{"formula": "FeHO2", "sg": "P1, No. 1", "case": "neutral interstitial oxygen (O_i), 32-atom supercell", "xc": "rVV10", "total magnetic moment per cell [μ_B]": 0.000, "largest atomic spin magnetic moment [μ_B]": 3.532}